Computed values

Ru(0001) (clean surface), reaction Ta(NMe2)5 → C10H29N5Ta* + H* (by C-H scission; Ta(NMe2)5 = pentakis(dimethylamido)tantalum) at a full inhibitor layer of acetylacetone (enol) (bound by Hacac → C5H7O2* + ½ H2; 2.5 per nm²), less one molecule per cell,, 1.57 nm² surface unit cell / r²SCAN+rVV10 / Bader partial charge on the reacting Ru atom in the transition-state structure 0.05 e / Bader partial charge on the reacting C atom in the transition-state structure 0.31 e / Bader partial charge on the reacting H atom in the transition-state structure -0.04 e